Simulation summary

LiInTe₂ (P-3m1), uniaxial strain ∥ [11-20]: +1.5%, transverse dimensions constant
functional: PET-OMat-S (machine-learned potential)
frequency of the lowest Γ-point optical mode (negative values denote imaginary frequencies): 72.60 cm^-1

α-quartz SiO2 (P3221), +2% biaxial strain in the (0001) plane
functional: r2SCAN meta-GGA
frequency of the lowest Γ-point optical mode (negative values denote imaginary frequencies): 118.3 cm^-1
orientation-averaged phonon thermal conductivity at 300 K: 4.839 W m⁻¹ K⁻¹
lattice contribution to the thermal conductivity normal to the c axis at 300 K: 4.056 W m⁻¹ K⁻¹
lattice contribution to the c-axis thermal conductivity at 300 K: 6.405 W m⁻¹ K⁻¹
directionally averaged lattice thermal conductivity at 300 K without isotope scattering: 4.850 W m⁻¹ K⁻¹
measured: unstrained SiO2 (quartz, P3121): thermal conductivity = 9 W/(m K), thermal conductivity = 0.0621 W/(cm K) (single crystal, in the basal plane, 300 K, recommended values, high purity); unstrained SiO2 (α-quartz, P3121): thermal conductivity = 10.7 W/(m K) (single crystal, along c, 323 K)

KAuC2 (P42/mmc), -2.4% biaxial strain in the (001) plane
functional: DFT (PBEsol)
frequency of the lowest Γ-point optical mode (negative values denote imaginary frequencies): 25.51 cm^-1
relative permittivity ε_r (electronic contribution, averaged over directions): 4.621
directionally averaged long-wavelength refractive index: 2.150
birefringence n_∥ − n_⊥ relative to the optic axis: -0.517

SiSn (Cm), under 3 GPa pressure
functional: DFT (PBEsol)
frequency of the lowest Γ-point optical mode (negative values denote imaginary frequencies): 28.66 cm^-1

In₃Al₂PSb₄ (R3m), (0001) biaxial strain, ε = +2%
functional: GAM
frequency of the lowest Γ-point optical mode (negative values denote imaginary frequencies): 28.46 cm^-1

Rb₂NaTa₃O₉ (P-3m1)
functional: r2SCAN meta-GGA
frequency of the lowest Γ-point optical mode (negative values denote imaginary frequencies): -93.51 cm^-1
relative permittivity ε_r (electronic contribution, averaged over directions): 4.995
directionally averaged long-wavelength refractive index: 2.235
birefringence n_∥ − n_⊥ relative to the optic axis: -0.004

Ca₃Cd₆BiSb₂ (C2/m)
functional: DFT (PBEsol)
frequency of the lowest Γ-point optical mode (negative values denote imaginary frequencies): 26.86 cm^-1

LaPdNiP₂ (I-4m2)
functional: HSE06 hybrid DFT
frequency of the lowest Γ-point optical mode (negative values denote imaginary frequencies): 95.61 cm^-1

MgCdSnS₃ (P3m1)
functional: DFT (PBEsol)
frequency of the lowest Γ-point optical mode (negative values denote imaginary frequencies): 67.34 cm^-1

ZnHgSe₂ (Cm), -1% uniaxial strain parallel to [001]
functional: MACE-MPA-0 (machine-learned potential)
frequency of the lowest Γ-point optical mode (negative values denote imaginary frequencies): 18.55 cm^-1

CsCaP (P4/nmm), +0.5% biaxial strain in the (001) plane
functional: r2SCAN meta-GGA
frequency of the lowest Γ-point optical mode (negative values denote imaginary frequencies): 49.02 cm^-1
relative permittivity ε_r (electronic contribution, averaged over directions): 5.253
directionally averaged long-wavelength refractive index: 2.292
birefringence n_∥ − n_⊥ relative to the optic axis: -0.053

In5NP4 (R3m), +3% uniaxial strain along [0001], other dimensions held
functional: DFT (PBEsol)
frequency of the lowest Γ-point optical mode (negative values denote imaginary frequencies): 37.74 cm^-1

BiSbTe2Br2 (Pm), on the lattice of BiSbTe2I2
functional: optB88-vdW
frequency of the lowest Γ-point optical mode (negative values denote imaginary frequencies): 42.48 cm^-1

Ag2CdGeS4 (I-4), +0.75% biaxial strain in the (001) plane
functional: r2SCAN meta-GGA
frequency of the lowest Γ-point optical mode (negative values denote imaginary frequencies): 25.57 cm^-1

SnGe (P-3m1), under 4 GPa pressure
functional: MACE-MPA-0 (machine-learned potential)
frequency of the lowest Γ-point optical mode (negative values denote imaginary frequencies): 48.69 cm^-1

Rb₂Li₂ThO₄ (C2/m), +2.25% biaxial strain parallel to (010), zero out-of-plane strain
functional: r2SCAN+D3(BJ)-ATM
frequency of the lowest Γ-point optical mode (negative values denote imaginary frequencies): 39.38 cm^-1
relative permittivity ε_r (electronic contribution, averaged over directions): 3.181
directionally averaged long-wavelength refractive index: 1.784

Nb₄Mo₃Pt (Pmmm), (001) biaxial strain, ε = +1.5%
functional: MACE-MPA-0 (machine-learned potential)
frequency of the lowest Γ-point optical mode (negative values denote imaginary frequencies): 77.18 cm^-1

Sr₃PbO₄ (Amm2)
functional: r2SCAN meta-GGA
frequency of the lowest Γ-point optical mode (negative values denote imaginary frequencies): -137.5 cm^-1

BaSi₆N₈O (Imm2), under 6 GPa pressure
functional: r2SCAN meta-GGA
frequency of the lowest Γ-point optical mode (negative values denote imaginary frequencies): 79.25 cm^-1
relative permittivity ε_r (electronic contribution, averaged over directions): 3.973
directionally averaged long-wavelength refractive index: 1.993

BiCuO₂ (P6₃/mmc)
functional: PET-OMat-S+D3(BJ) (machine-learned potential)
frequency of the lowest Γ-point optical mode (negative values denote imaginary frequencies): 20.12 cm^-1

TiNb2N (P4/nmm), on the lattice of HfNb2N
functional: PET-OMat-S (machine-learned potential)
frequency of the lowest Γ-point optical mode (negative values denote imaginary frequencies): 78.29 cm^-1

rock-salt PbSe (Fm-3m), +1% biaxial strain in the (110) plane
functional: r2SCAN+rVV10
frequency of the lowest Γ-point optical mode (negative values denote imaginary frequencies): 24.57 cm^-1

MgBiS₂I (C2/m)
functional: DFT (PBEsol)
frequency of the lowest Γ-point optical mode (negative values denote imaginary frequencies): 35.02 cm^-1

CaMoAsO₆ (P312), at the lattice parameters of BaMoAsO₆
functional: r2SCAN meta-GGA
frequency of the lowest Γ-point optical mode (negative values denote imaginary frequencies): -51.90 cm^-1